Computed values

When Tc3Mn2O8 (R3m) is calculated with r²SCAN+U, the calculated Eg (direct) is 0.76 eV.
When MgY2GeO6 (R3) is calculated with hybrid DFT (HSE06), the calculated Eg (direct) is 6.52 eV.